* Ca2HfThBr12 (Pmm2): DFT-HSE06 (remark: doubtful: it includes the strain energy of another functional's geometry) energy of mixing from CaThBr6 and CaHfBr6 in the Pmma structure 14.52 meV/atom